Calculated properties

monoclinic ordered Sc<sub>0.5</sub>Ga<sub>0.5</sub>N (space group P2/m, No. 10), (100) in-plane biaxial strain of -2.4% | RS-DDH | calculated E<sub>gap</sub> 2.33 eV
trigonal AgTlGeH<sub>6</sub> (space group P312, No. 149) | DFT-PBEsol | calculated E<sub>gap</sub> 0.00 eV
CsRbOsO2F4 (space group Cm), -1.5% biaxial strain in the (001) plane | MS2 | calculated E<sub>gap</sub> 1.64 eV
orthorhombic Ca<sub>2</sub>MgCo<sub>2</sub> (space group Immm, No. 71), cell parameters taken from Ca<sub>2</sub>MgRh<sub>2</sub> | hybrid DFT (HSE06) | calculated E<sub>gap</sub> 0.00 eV
orthorhombic Ta<sub>2</sub>NiIrPt<sub>2</sub>Zn<sub>2</sub> (space group C222, No. 21), (001) in-plane biaxial strain of +1.6% | hybrid DFT (HSE06) | calculated E<sub>gap</sub> 0.00 eV
tetragonal TaFePtPd (space group I-4m2, No. 119) | DFT-PBEsol | calculated E<sub>gap</sub> 0.00 eV
trigonal TiPt<sub>2</sub>O<sub>6</sub> (space group P-31m, No. 162) | B3LYP | calculated E<sub>gap</sub> 2.52 eV
tetragonal LiCuO (space group I4/mmm, No. 139) | DFT-PBEsol | calculated E<sub>gap</sub> 1.31 eV
monoclinic Zr<sub>2</sub>TaSe<sub>4</sub>Te<sub>2</sub> (space group C2/m, No. 12) | HSE06+D3(BJ) | calculated E<sub>gap</sub> 0.00 eV
rhombohedral Cd<sub>3</sub>ZnSeTe<sub>3</sub> (space group R3m, No. 160), (10-10) in-plane biaxial strain of -1.5% | hybrid DFT (HSE06) | calculated E<sub>gap</sub> 1.27 eV
RuIn2 (space group Fddd), at 3 GPa | mBEEF | calculated E<sub>gap</sub> 0.00 eV
HfMoGe4 (space group C2/m), on the lattice of NbMoGe4 | rev-vdW-DF2 | calculated E<sub>gap</sub> 0.00 eV